{"formula": "trigonal TaPtSe2Te2", "sg": "P-3m1, trigonal", "xc": "r²SCAN+rVV10", "unit-cell parameter a [Å]": 3.711, "length of lattice vector c [Å]": 12.35, "density [g cm⁻³]": 8.899, "mean nearest-neighbour distance [Å]": 2.652}
{"formula": "α-SrSiO3", "sg": "C2/c, monoclinic", "xc": "PBEsol", "remark": "doubtful", "hole effective mass mh* harmonically averaged over directions [m_e]": 3.853}